At the HSE06 level, Zn₅Mg₂S₄Se₃ (R3m) shows a formation enthalpy of -1.1 eV/atom.

According to PBEsol, VNa₃Te₄ (R3m) has a formation enthalpy of -0.5 eV/atom.